DFT results

DFT (r2SCAN) run on CoPt3 (space group Pm-3m), at 300 K finished: median mean free path of heat-carrying phonons = 15 nm, median group velocity of heat-carrying phonons = 2.0 km/s, median phonon lifetime (heat-carrying modes) = 6.8 ps
DFT (r2SCAN) run on trigonal InScAg2O4 (space group No. 164), at 300 K finished: median mean free path of heat-carrying phonons = 75 nm, median group velocity of heat-carrying phonons = 3.2 km/s, median phonon lifetime (heat-carrying modes) = 24 ps
DFT (r2SCAN) run on orthorhombic RhGaCa2O5 (space group No. 36), at 600 K finished: median mean free path of heat-carrying phonons = 7.4 nm, median group velocity of heat-carrying phonons = 3.0 km/s, median phonon lifetime (heat-carrying modes) = 2.1 ps
r²SCAN+rVV10 run on tetragonal Cu2Ca3O4Br2 (space group No. 139), at 600 K finished: median mean free path of heat-carrying phonons = 2.9 nm, median group velocity of heat-carrying phonons = 2.7 km/s, median phonon lifetime (heat-carrying modes) = 1.3 ps
r²SCAN+U run on trigonal InFeF6 (space group No. 163), at 600 K finished: median mean free path of heat-carrying phonons = 9.9 nm, median group velocity of heat-carrying phonons = 2.6 km/s, median phonon lifetime (heat-carrying modes) = 3.6 ps
DFT (r2SCAN) run on tetragonal MoNd2O6 (space group No. 142), at 300 K finished: median mean free path of heat-carrying phonons = 7.4 nm, median group velocity of heat-carrying phonons = 2.6 km/s, median phonon lifetime (heat-carrying modes) = 3.6 ps
DFT (r2SCAN) run on Li2MgSiO4 (space group P21/c), at 300 K finished: median mean free path of heat-carrying phonons = 53 nm, median group velocity of heat-carrying phonons = 4.2 km/s, median phonon lifetime (heat-carrying modes) = 13 ps
r²SCAN+rVV10 run on monoclinic C8H10O8P2U (space group No. 14), at 300 K finished: median mean free path of heat-carrying phonons = 14 nm, median group velocity of heat-carrying phonons = 1.7 km/s, median phonon lifetime (heat-carrying modes) = 6.7 ps